DFT results

crystal	space group	case	theory	remark	result
ordered Cd0.5Zn0.5S	P-4m2	(100) face, 5.9 Å slab	DFT (LDA)	doubtful: it includes the strain energy of another functional's geometry	surface energy 0.69 J/m2
Mg5CuNi2O8	P4/mmm	neutral vacant magnesium site (site 1 of 2), 32-atom simulation cell	DFT-r2SCAN	doubtful	density of states within about 0.4 eV of the Fermi level 0.147 states/eV per atom; spin polarisation near the Fermi level 64.57 %; net spin moment of the cell 4.694 μB; largest spin moment on one atom 1.567 μB